Computed values

With PBEsol on r2SCAN geometries, we obtain for dissolved Mn in RuAl [Pm-3m] (rich limits set by the pure elements or spontaneous vacancies, ignoring other compounds) (remark: the same calculation in r2SCAN missed its lab check; this route is in doubt) an equilibrium activation energy for diffusion by the Ru vacancy mechanism, relative to its most stable site (Ru-rich limit) of 4.73 eV, an activation energy for Al-vacancy-mediated diffusion at equilibrium under Ru-rich conditions, referenced to the most stable site of 6.75 eV, an activation energy for Ru-vacancy-mediated diffusion at equilibrium under Al-rich conditions, referenced to the most stable site of 2.82 eV and an equilibrium activation energy for diffusion by the Al vacancy mechanism, relative to its most stable site (Al-rich limit) of 9.85 eV.

Calculations on Co in solid solution in cubic RuTi [Pm-3m] (element-rich limits at μ<sub>i</sub> = μ<sub>i</sub>(pure element) or where a vacancy formation energy reaches zero, other compounds neglected) with optB86b-vdW on r2SCAN geometries (remark: the same calculation in r2SCAN missed its lab check; this route is in doubt) yield an equilibrium activation energy for diffusion by the Ru vacancy mechanism, relative to its most stable site (Ru-rich limit) of 6.85 eV, an activation energy for Ti-vacancy-mediated diffusion at equilibrium under Ru-rich conditions, referenced to the most stable site of 4.78 eV, an activation energy for Ru-vacancy-mediated diffusion at equilibrium under Ti-rich conditions, referenced to the most stable site of 5.05 eV and an equilibrium activation energy for diffusion by the Ti vacancy mechanism, relative to its most stable site (Ti-rich limit) of 9.10 eV.